First-principles data

Q: What does r2SCAN give for a neutral B vacancy in LaFeCoB2 (space group I-4m2) (25-atom cell)?
A: The average displacement of first-nearest-neighbor atoms away from the defect site is -0.060 angstrom and the largest host-atom relaxation distance is 0.169 angstrom.

Task: estimate the r2SCAN result for a neutral carbon-site vacancy (v_{C}) in V3C2Si (space group P63/mmc) (48-atom cell).
Answer: average displacement of first-nearest-neighbor atoms away from the defect site 0.039 angstrom and largest host-atom relaxation distance 0.064 angstrom

Task: estimate the r2SCAN result for a neutral cobalt-site vacancy (V_{Co}) (site 1 of 4) in Co8NbTa2Ti (space group Pmm2) (24-atom cell) (remark: doubtful).
Answer: average displacement of first-nearest-neighbor atoms away from the defect site -0.095 angstrom and largest host-atom relaxation distance 0.137 angstrom

Task: estimate the r2SCAN result for a neutral Si-on-Ta antisite in HfTa2WSi2 (space group Fmm2) (36-atom cell).
Answer: average displacement of first-nearest-neighbor atoms away from the defect site -0.005 angstrom and largest host-atom relaxation distance 0.091 angstrom

Q: What does HSE06 give for a neutral oxygen-site vacancy (V_{O}) (2-fold site) in Cr2ZnBaO8 (space group R-3) (36-atom cell) (remark: doubtful: a label or description may not fit the structure that was computed)?
A: The average displacement of first-nearest-neighbor atoms away from the defect site is -0.353 angstrom.

Q: What does r2SCAN give for a neutral gold antisite on the bismuth site (Au_{Bi}) in BiSnAg2Au2 (space group I4mm) (30-atom cell)?
A: The average displacement of first-nearest-neighbor atoms away from the defect site is -0.084 angstrom and the largest host-atom relaxation distance is 0.209 angstrom.

Task: estimate the HSE06 result for a neutral chlorine-site vacancy (V_{Cl}) in BiSrO2Cl (space group P21/m) (30-atom cell).
Answer: average displacement of first-nearest-neighbor atoms away from the defect site -0.004 angstrom and largest host-atom relaxation distance 0.086 angstrom

Task: estimate the r2SCAN result for a neutral copper antisite on the aluminum site (Cu_{Al}) (14-fold site) in Al3CuRh4 (space group Pmmm) (32-atom cell).
Answer: average displacement of first-nearest-neighbor atoms away from the defect site 0.000 angstrom and largest host-atom relaxation distance 0.031 angstrom